Computed values

| compound | symmetry | method | average volume per atom [Å^3/atom] |
|---|---|---|---|
| NbTaAl6 | C2/m | PBE | 16.0 |